Computed values

Q: What does r2SCAN give for C on Al's site next to Zr on Al's site in α-Al2O3 (space group R-3c) (charge +2)?
A: The avg. Bader charge (2 O sites, 4.3 Å from defect center) is -1.67 e.

Q: What does r2SCAN give for substitutional Nb on the Zr site complexed with substitutional C on the O site (NbZr–CO) in monoclinic O₂Zr (charge -1, on the O site with 4 Zr at 2.15 to 2.27 Å, atom: O with 2 Zr at 2.02 to 2.04 Å and 1 Nb at 2.28 Å, 2.3 Å from the defect)?
A: The ground-state partial charge on oxygen from Bader analysis is -1.29 e and the change in O Bader charge relative to the perfect crystal is 0.01 e.

Q: What does r2SCAN on r2SCAN+rVV10 geometries give for a surface O atom (bonded to Si; accepting an H bond from N, accepting an H bond from O; 0.4 Å below the adsorbate-free surface's top heavy atom) beside reacted HNMe2 (turned into C2H8N (with H from the slab, with no bond to the surface)) on α-quartz SiO₂(101̄0) with 7.6 vicinal OH/nm² (surface coverage 0.76 nm⁻²) (remark: other products may be lower)?
A: The initial-state Bader charge of O (no core hole) is -1.51 e and the net Bader charge of the core-ionized oxygen atom, core-hole charge included is -0.84 e.

Task: estimate the r2SCAN on r2SCAN+rVV10 geometries result for an O atom (in Br2HHfO; bonded to H and Hf, and to Hf of the surface) of the adsorbed product of the step O-HfBr3* + H2O → O-HfBr2(OH)* + HBr (earlier: HfBr4 binds at O-H and loses Br as HBr) on hydroxylated monoclinic HfO₂(1̄11) surface (2.3 terminal OH/nm², 2.3 bridging OH/nm²) (surface coverage 0.76 nm⁻²) (remark: the product may have lower forms).
Answer: initial-state Bader charge of O (no core hole) -1.27 e, net Bader charge of the core-ionized oxygen atom, core-hole charge included -0.96 e and adsorbate Bader electron gain in the core-hole state (overstates charge transfer) 0.26